| crystal | system | functional | remark | result |
|---|---|---|---|---|
| amorphous Al2O3 with 7.2 OH per nm², carrying the product of MoCl5 → MoCl4* + Cl* (with one of the surface's O pulled off it and onto the Mo in the product's settled form, so that the unit has no bond to the surface) | reaction MoOCl4* + H2 → MoHOCl3* + HCl, in-plane cell area 1.11 nm² | r²SCAN+rVV10 | one patch of a glass that a learned potential made; the precursor's own reaction is doubtful; the slab has a lower form | dTS(H–Cl) of the bond formed in the reaction 1.91 angstrom; dTS(Mo–H) of the bond formed in the reaction 1.97 angstrom; interatomic H–H distance at the TS for a bond that breaks 0.82 angstrom; dTS(Mo–Cl) of the bond cleaved in the reaction 3.43 angstrom; minimum possible magnitude of the transition state's imaginary frequency 72 cm-1; ΔE_ZPE of the transition state with respect to the isolated reactants 0.12 eV |
| hydroxylated monoclinic ZrO2(-111), with 2.3 terminal OH, 2.3 bridging OH and 2.3 H2O per nm² | reaction O-H* + HfCl4 → O-HfCl3* + HCl (first ligand exchange), 1.33 nm² cell | r²SCAN+rVV10 | - | TS bond length of the new H-Cl bond 1.36 angstrom; TS bond length of the new Hf-O bond 2.15 angstrom; TS bond length of the scissile O-H bond 1.59 angstrom; TS bond length of the scissile Hf-Cl bond 2.82 angstrom |
| H-terminated Si(100)-(2×1) with one H per dimer atom | reaction Si-H* + AlCl3 → Si-AlCl2* + HCl (ligand exchange on a hydrogen-ended surface), in-plane supercell area 1.18 nm² | r²SCAN+rVV10 | - | transition-state interatomic distance of the H–Cl bond made in the reaction 1.43 angstrom; transition-state interatomic distance of the Al–Si bond made in the reaction 2.49 angstrom; d(Si–H) at the TS (bond cleaved) 2.14 angstrom; d(Al–Cl) at the TS (bond cleaved) 2.39 angstrom; lower-bound estimate of the transition structure's imaginary frequency 443 cm-1 |
| 2×1-reconstructed Ge(001) with a single atomic layer of Si at the surface, otherwise H-saturated | reaction Cl* + H* → HCl(g) (recombinative desorption; both atoms leave one Si atom) with both atoms from the first of two neighbouring top atoms that aren't dimerised (SiH-Cl and SiH-H), in-plane supercell area 2.56 nm² | r²SCAN+rVV10 | - | transition-state interatomic distance of the H–Cl bond made in the reaction 1.44 angstrom; d(Si–H) at the TS (bond cleaved) 1.80 angstrom; d(Si–Cl) at the TS (bond cleaved) 2.87 angstrom; lower-bound estimate of the transition structure's imaginary frequency 136 cm-1 |
| amorphous TiO2 with 4.1 OH per nm² | reaction O-H* + HfCl4 → O-HfCl3* + HCl, 1.46 nm² cell | r²SCAN+rVV10 | one patch of a glass that a learned potential made | dTS(H–Cl) of the bond formed in the reaction 1.43 angstrom; dTS(Hf–O) of the bond formed in the reaction 2.10 angstrom; dTS(O–H) of the bond cleaved in the reaction 1.42 angstrom; dTS(Hf–Cl) of the bond cleaved in the reaction 3.12 angstrom; minimum possible magnitude of the transition state's imaginary frequency 336 cm-1; ΔE_ZPE of the transition state with respect to the isolated reactants -0.08 eV |
| amorphous SiO2 with 4.1 OH per nm² | reaction O-H* + SiMe3Cl → O-SiMe3* + HCl (first ligand exchange), 1.45 nm² cell | r²SCAN+rVV10 | one patch of a glass that a learned potential made; the reference surface relaxed to a lower form | transition-state interatomic distance of the H–Cl bond made in the reaction 2.26 angstrom; transition-state interatomic distance of the Si–O bond made in the reaction 2.04 angstrom; d(O–H) at the TS (bond cleaved) 0.99 angstrom; d(Si–Cl) at the TS (bond cleaved) 2.60 angstrom; lower-bound estimate of the transition structure's imaginary frequency 124 cm-1 |
| OH- and H-covered AlN(10-10), each outermost Al bearing one OH and each outermost N one H | reaction O-H* + MoO2Cl2 → O-MoO2Cl* + HCl (first ligand exchange), in-plane supercell area 0.93 nm² | r²SCAN+rVV10 | - | transition-state interatomic distance of the H–Cl bond made in the reaction 1.45 angstrom; transition-state interatomic distance of the Mo–O bond made in the reaction 1.96 angstrom; d(O–H) at the TS (bond cleaved) 1.34 angstrom; d(Mo–Cl) at the TS (bond cleaved) 3.09 angstrom; lower-bound estimate of the transition structure's imaginary frequency 363 cm-1 |
| hydroxylated hexagonal La2O3(0001) (10.0 OH nm⁻²) | reaction O-H* + O-HfCl3* → (O)2HfCl2* + HCl (later ligand exchange; following O-H* + HfCl4 → O-HfCl3* + HCl; the grafted Hf is bonded to one O and two OH of the surface), in-plane supercell area 1.20 nm² | r²SCAN+rVV10 | the saddle may be that of another motion | transition-state interatomic distance of the H–Cl bond made in the reaction 1.29 angstrom; d(O–H) at the TS (bond cleaved) 2.76 angstrom; d(Hf–Cl) at the TS (bond cleaved) 2.94 angstrom; lower-bound estimate of the transition structure's imaginary frequency 209 cm-1 |
| amorphous InGaZnO4 with a surface OH concentration of 6.9 per nm² | reaction O-H* + O-MoO2Cl* → (O)2MoO2* + HCl (later ligand exchange; following O-H* + MoO2Cl2 → O-MoO2Cl* + HCl; the grafted Mo is bonded to one O and one OH of the surface), in-plane supercell area 1.16 nm² | r²SCAN+rVV10 | one patch of a glass that a learned potential made | transition-state interatomic distance of the H–Cl bond made in the reaction 1.72 angstrom; d(O–H) at the TS (bond cleaved) 1.08 angstrom; d(Mo–Cl) at the TS (bond cleaved) 3.50 angstrom; lower-bound estimate of the transition structure's imaginary frequency 46 cm-1 |